Simulation summary

Task: estimate the HSE06 on r²SCAN geometries result for an O atom (bonded to 1 In and 2 Ga; 2.90 Å from the defect) at an O vacancy (charge +2; the missing O was bonded to 1 In and 2 Ga; nearest metals Ga at 2.1 Å, In at 2.1 Å, Ga at 2.6 Å, Ga at 3.0 Å and In at 3.5 Å) in amorphous phase of In-Ga-Zn-O with 1:4:1 cation stoichiometry (remark: such values missed their lab check; a learned potential made the glass).
Answer: ¹⁷O QCC (C_Q) 5.55 MHz

Task: estimate the HSE06 on r²SCAN geometries result for an O atom (bonded to 4 In at 2.09 to 2.35 Å) in amorphous phase of In-Ga-Zn-O with 10:1:1 cation stoichiometry (sample 5, generated by quenching, no defect introduced) (remark: such values missed their lab check; a learned potential made the glass).
Answer: ¹⁷O QCC (C_Q) 3.11 MHz

Q: What does r2SCAN give for an O atom (bonded to 3 In and 1 Zn at 2.07 to 2.46 Å) in amorphous In-Zn oxide (In:Zn = 5:1) (defect-free, quenched sample 3) (remark: such values missed their lab check; a learned potential made the glass; the sign means little, as η is near 1)?
A: The ¹⁷O QCC (C_Q) is -3.08 MHz and the electric field gradient asymmetry parameter is 0.96.

Q: What does HSE06 on r²SCAN geometries give for an O atom (bonded to 1 In and 2 Zn; 3.55 Å from the defect) at interstitial H (charge -1; as a hydroxyl; nearest metals Zn at 2.4 Å, Zn at 2.7 Å, In at 2.7 Å, In at 2.9 Å and In at 2.9 Å) in amorphous phase of In-Ga-Zn-O with 3:1:1 cation stoichiometry (remark: such values missed their lab check; a learned potential made the glass; metals trap two of the electrons, and in HSE06 such forms are almost never as stable as charge +1; includes a lasting rearrangement of the glass)?
A: The ¹⁷O QCC (C_Q) is 4.73 MHz.

Task: estimate the r2SCAN result for an O atom (bonded to 1 In and 3 Zn at 1.96 to 2.27 Å) in amorphous phase of In-Ga-Zn-O with 1:1:2 cation stoichiometry (sample 7, generated by quenching, no defect introduced) (remark: such values missed their lab check; a learned potential made the glass).
Answer: ¹⁷O QCC (C_Q) -1.82 MHz and electric field gradient asymmetry parameter 0.66

Task: estimate the LAK on r²SCAN geometries result for an O atom (bonded to 3 Ga; 2.82 Å from the defect) at interstitial H (charge -1; as a hydroxyl; nearest metals Zn at 2.3 Å, Ga at 2.4 Å, Ga at 2.5 Å, Zn at 2.6 Å and Ga at 3.3 Å) in amorphous GaZnO_x (Ga/Zn = 2/1) (remark: such values missed their lab check; a learned potential made the glass; it may ionize in a larger cell; metals trap two of the electrons).
Answer: ¹⁷O QCC (C_Q) 6.14 MHz

Task: estimate the LAK on r²SCAN geometries result for an O atom (bonded to 2 In and 2 Ga; 2.90 Å from the defect) at an O vacancy holding one H (charge -1; as H on metal; the missing O was bonded to 1 In and 2 Ga; nearest metals Ga at 1.7 Å, Ga at 1.9 Å, In at 1.9 Å, In at 3.2 Å and In at 3.3 Å) in amorphous InGaO_x (In/Ga = 2/1) (remark: such values missed their lab check; a learned potential made the glass; it may ionize in a larger cell; metals trap two of the electrons, and in HSE06 such forms are almost never as stable as charge +1).
Answer: ¹⁷O QCC (C_Q) -2.36 MHz

Q: What does HSE06 on r²SCAN geometries give for an O atom (bonded to 2 In, 1 Ga and 1 Zn at 1.90 to 2.26 Å) in amorphous phase of In-Ga-Zn-O with 3:2:1 cation stoichiometry (sample 8, generated by quenching, no defect introduced) (remark: such values missed their lab check; a learned potential made the glass)?
A: The ¹⁷O QCC (C_Q) is 1.81 MHz.

Task: estimate the LAK on r²SCAN geometries result for an O atom (bonded to 1 In and 3 Zn; 3.12 Å from the defect) at an O vacancy holding one H (charge +1; as H on metal; the missing O was bonded to 5 Zn; nearest metals Zn at 1.9 Å, Zn at 2.0 Å, Zn at 2.1 Å, Zn at 2.4 Å and Zn at 2.5 Å) in amorphous InZnO_x (In/Zn = 1/2) (remark: such values missed their lab check; a learned potential made the glass).
Answer: ¹⁷O QCC (C_Q) 2.84 MHz

Task: estimate the r2SCAN result for an O atom (neighbours Ga at 1.82 Å (which has 4 O), Ga at 1.87 Å (4 O), In at 2.15 Å (5 O); 2.58 Å from the defect) at an O vacancy holding one H (charge +1; as H on metal; the missing O was bonded to 2 In and 2 Ga; nearest metals Ga at 1.9 Å, In at 2.1 Å, In at 2.3 Å, Ga at 2.5 Å and Ga at 3.7 Å) in amorphous InGaO_x (In/Ga = 1/2) (remark: such values missed their lab check; a learned potential made the glass; the structure isn't a minimum in HSE06).
Answer: ¹⁷O QCC (C_Q) 5.64 MHz and electric field gradient asymmetry parameter 0.35

Task: estimate the HSE06 on r²SCAN geometries result for an O atom (bonded to 2 In and 2 Zn; 2.83 Å from the defect) at interstitial H (charge -1; as H on metal; nearest metals Zn at 1.7 Å, Zn at 1.8 Å, Zn at 2.9 Å, Zn at 2.9 Å and In at 3.1 Å) in amorphous phase of In-Ga-Zn-O with 5:1:6 cation stoichiometry (remark: such values missed their lab check; a learned potential made the glass; usually not the lowest form at this charge).
Answer: ¹⁷O QCC (C_Q) -3.91 MHz

Q: What does HSE06 on r²SCAN geometries give for an O atom (bonded to 2 Ga and 1 Zn at 1.84 to 2.08 Å) in amorphous Ga-Zn oxide (Ga:Zn = 5:1) (defect-free, quenched sample 5) (remark: such values missed their lab check; a learned potential made the glass)?
A: The ¹⁷O QCC (C_Q) is 5.73 MHz.

Task: estimate the HSE06 on r²SCAN geometries result for an O atom (bonded to 1 In, 1 Ga and 1 Zn; to 2 In, 1 Ga and 1 Zn without the defect; 2.78 Å from the defect) at an O vacancy holding one H (charge +1; as H on metal; the missing O was bonded to 1 In, 1 Ga and 1 Zn; nearest metals Zn at 1.8 Å, In at 2.0 Å, Ga at 2.5 Å, Ga at 3.3 Å and In at 3.7 Å) in amorphous InGaZnO4 generated with a cooling rate of 3 K/ps (remark: such values missed their lab check; a learned potential made the glass).
Answer: ¹⁷O QCC (C_Q) 4.78 MHz

Q: What does HSE06 on r²SCAN geometries give for an O atom (bonded to 3 Ga; 2.82 Å from the defect) at an O vacancy (charge 0; the missing O was bonded to 3 Ga; nearest metals Ga at 1.5 Å, Ga at 1.8 Å, Ga at 2.4 Å, Ga at 2.9 Å and In at 3.6 Å) in amorphous InGaO_x (In/Ga = 1/5) (remark: such values missed their lab check; a learned potential made the glass)?
A: The ¹⁷O QCC (C_Q) is 5.23 MHz.

Q: What does LAK on r²SCAN geometries give for an O atom (bonded to 3 In; 3.54 Å from the defect) at an O vacancy with one H 2.0 Å away (charge -1; as H on metal; the missing O was bonded to 3 In and 1 Zn; the metals nearest to the vacant site are Zn at 1.5 Å, In at 2.0 Å, In at 2.3 Å, In at 2.8 Å and In at 3.0 Å) in amorphous InZnO_x (In/Zn = 1/1) (remark: such values missed their lab check; a learned potential made the glass; it may ionize in a larger cell; metals trap two of the electrons, and in HSE06 such forms are almost never as stable as charge +1)?
A: The ¹⁷O QCC (C_Q) is 4.21 MHz.

Task: estimate the LAK on r²SCAN geometries result for an O atom (bonded to 3 Ga; 3.13 Å from the defect) at interstitial H (charge +1; as a hydroxyl; nearest metals Ga at 2.4 Å, Ga at 2.4 Å, Ga at 2.8 Å, Ga at 3.0 Å and Ga at 3.3 Å) in amorphous-phase Ga2O3 (remark: such values missed their lab check; a learned potential made the glass).
Answer: ¹⁷O QCC (C_Q) 5.34 MHz

Task: estimate the HSE06 on r²SCAN geometries result for an O atom (bonded to 3 In at 2.09 to 2.16 Å) (the lower in coupling of 2 such) in amorphous-phase In2O3 (sample 7, generated by quenching, no defect introduced) (remark: such values missed their lab check; a learned potential made the glass; the sign means little, as η is near 1).
Answer: ¹⁷O QCC (C_Q) -3.36 MHz

Task: estimate the LAK on r²SCAN geometries result for an O atom (bonded to 2 Ga and 2 Zn; 2.37 Å from the defect) at interstitial H (charge -1; as H on metal; nearest metals Zn at 1.6 Å, Ga at 1.8 Å, In at 2.8 Å, In at 3.1 Å and In at 3.3 Å) in amorphous In-Ga-Zn oxide (In:Ga:Zn = 2:1:2) (remark: such values missed their lab check; a learned potential made the glass; usually not the lowest form at this charge; the sign means little, as η is near 1).
Answer: ¹⁷O QCC (C_Q) -3.08 MHz

Q: What does HSE06 on r²SCAN geometries give for an O atom (bonded to 1 In, 1 Ga and 2 Zn at 1.85 to 2.33 Å) in amorphous phase of In-Ga-Zn-O with 2:1:3 cation stoichiometry (sample 4, generated by quenching, no defect introduced) (remark: such values missed their lab check; a learned potential made the glass)?
A: The ¹⁷O QCC (C_Q) is 2.35 MHz.

Task: estimate the LAK on r²SCAN geometries result for an O atom (bonded to 2 In and 2 Zn; 3.80 Å from the defect) at an O vacancy holding one H (charge +1; as H on metal; the missing O was bonded to 4 Zn; nearest metals Zn at 1.9 Å, Zn at 2.0 Å, Zn at 2.1 Å, Zn at 3.1 Å and Zn at 3.1 Å) in amorphous InZnO_x (In/Zn = 1/5) (remark: such values missed their lab check; a learned potential made the glass).
Answer: ¹⁷O QCC (C_Q) -2.92 MHz

Q: What does LAK on r²SCAN geometries give for an O atom (bonded to 3 In and 1 Ga; to 2 In and 1 Ga without the defect; 3.78 Å from the defect) at interstitial H (charge -1; as a hydroxyl; nearest metals Ga at 2.4 Å, In at 2.5 Å, In at 2.6 Å, Ga at 2.6 Å and Ga at 2.8 Å) in amorphous InGaO_x (In/Ga = 1/1) (remark: such values missed their lab check; a learned potential made the glass; it may ionize in a larger cell; metals trap two of the electrons, and in HSE06 such forms are almost never as stable as charge +1; includes a lasting rearrangement of the glass)?
A: The ¹⁷O QCC (C_Q) is -3.29 MHz.

Q: What does HSE06 on r²SCAN geometries give for an O atom (bonded to 1 In, 1 Ga and 2 Zn; 2.55 Å from the defect) at an O vacancy (charge 0; the missing O was bonded to 2 Ga and 1 Zn; nearest metals Ga at 1.5 Å, Ga at 1.5 Å, Zn at 2.0 Å, Ga at 2.9 Å and Zn at 3.5 Å) in amorphous In-Ga-Zn oxide (In:Ga:Zn = 1:3:2) (remark: such values missed their lab check; a learned potential made the glass)?
A: The ¹⁷O QCC (C_Q) is -1.84 MHz.

Task: estimate the LAK on r²SCAN geometries result for an O atom (bonded to 2 Ga and 1 Zn; 2.98 Å from the defect) at an O vacancy (charge 0; the missing O was bonded to 2 In and 1 Ga; nearest metals Zn at 1.5 Å, Ga at 1.8 Å, In at 2.2 Å, In at 2.4 Å and In at 3.7 Å) in amorphous phase of In-Ga-Zn-O with 1:2:1 cation stoichiometry (remark: such values missed their lab check; a learned potential made the glass).
Answer: ¹⁷O QCC (C_Q) -4.95 MHz

Task: estimate the r2SCAN result for an O atom (bonded to 1 Ga and 3 Zn; 3.87 Å from the defect) at an O vacancy (charge 0; the missing O was bonded to 1 Ga and 3 Zn; nearest metals Ga at 1.4 Å, Zn at 1.6 Å, Zn at 2.2 Å, Zn at 2.3 Å and Zn at 3.2 Å) in amorphous GaZnO_x (Ga/Zn = 1/2) (remark: such values missed their lab check; a learned potential made the glass).
Answer: ¹⁷O QCC (C_Q) 3.07 MHz and electric field gradient asymmetry parameter 0.73

Q: What does HSE06 on r²SCAN geometries give for an O atom (bonded to 1 Ga and 3 Zn; 3.87 Å from the defect) at an O vacancy (charge 0; the missing O was bonded to 2 Ga and 1 Zn; nearest metals Ga at 1.4 Å, Zn at 1.9 Å, Ga at 2.0 Å, Ga at 3.3 Å and Ga at 3.4 Å) in amorphous Ga-Zn oxide (Ga:Zn = 1:1) (remark: such values missed their lab check; a learned potential made the glass; the sign means little, as η is near 1)?
A: The ¹⁷O QCC (C_Q) is -2.90 MHz.

Q: What does r2SCAN give for an O atom (bonded to 4 Zn; 3.13 Å from the defect) at an O vacancy holding two H (charge 0; as two H on metals; the missing O was bonded to 1 Ga and 3 Zn; nearest metals Ga at 1.6 Å, Zn at 2.1 Å, Zn at 2.2 Å, Zn at 3.0 Å and Zn at 3.5 Å) in amorphous Ga-Zn oxide (Ga:Zn = 1:5) (remark: such values missed their lab check; a learned potential made the glass; includes a lasting rearrangement of the glass)?
A: The ¹⁷O QCC (C_Q) is -1.36 MHz and the electric field gradient asymmetry parameter is 0.84.

Task: estimate the r2SCAN result for an O atom (bonded to 2 In and 2 Zn; 3.49 Å from the defect) at an O vacancy (charge +2; the missing O was bonded to 2 In and 2 Zn; nearest metals Zn at 2.1 Å, In at 2.4 Å, Zn at 2.5 Å, In at 2.7 Å and In at 3.2 Å) in amorphous InZnO_x (In/Zn = 2/1) (remark: such values missed their lab check; a learned potential made the glass).
Answer: ¹⁷O QCC (C_Q) 3.05 MHz and electric field gradient asymmetry parameter 0.20

Q: What does HSE06 on r²SCAN geometries give for an O atom (bonded to 3 In and 1 Zn; 3.33 Å from the defect) at an O vacancy with one H 3.5 Å away (charge -1; as H on metal; the missing O was bonded to 2 In and 1 Ga; the metals nearest to the vacant site are In at 1.7 Å, In at 1.8 Å, In at 2.1 Å, In at 3.0 Å and In at 3.6 Å) in amorphous In-Ga-Zn oxide (In:Ga:Zn = 4:1:1) (remark: such values missed their lab check; a learned potential made the glass; it may ionize in a larger cell; metals trap two of the electrons, and in HSE06 such forms are almost never as stable as charge +1)?
A: The ¹⁷O QCC (C_Q) is 3.39 MHz.

Task: estimate the HSE06 on r²SCAN geometries result for an O atom (neighbours In at 2.12 Å (which has 5 O), In at 2.21 Å (5 O), In at 2.21 Å (6 O), In at 2.23 Å (6 O); 2.67 Å from the defect) at an O vacancy (charge 0; the missing O was bonded to 4 In; nearest metals In at 1.8 Å, In at 2.0 Å, In at 2.4 Å, In at 2.6 Å and In at 3.3 Å) in amorphous InGaO_x (In/Ga = 3/1) (remark: such values missed their lab check; a learned potential made the glass; it may ionize in a larger cell; the sign means little, as η is near 1).
Answer: ¹⁷O QCC (C_Q) -1.37 MHz and electric field gradient asymmetry parameter 0.93

Q: What does LAK on r²SCAN geometries give for an O atom (bonded to 3 In and 1 Zn; 2.89 Å from the defect) at an O vacancy (charge +2; the missing O was bonded to 2 In and 2 Zn; nearest metals In at 2.1 Å, Zn at 2.2 Å, In at 2.6 Å, Zn at 2.8 Å and In at 3.4 Å) in amorphous phase of In-Ga-Zn-O with 5:1:3 cation stoichiometry (remark: such values missed their lab check; a learned potential made the glass)?
A: The ¹⁷O QCC (C_Q) is -2.57 MHz.

Q: What does HSE06 on r²SCAN geometries give for an O atom (bonded to 2 In and 1 Ga at 1.83 to 2.18 Å) in amorphous phase of In-Ga-Zn-O with 2:3:1 cation stoichiometry (sample 5, generated by quenching, no defect introduced) (remark: such values missed their lab check; a learned potential made the glass)?
A: The ¹⁷O QCC (C_Q) is 4.35 MHz.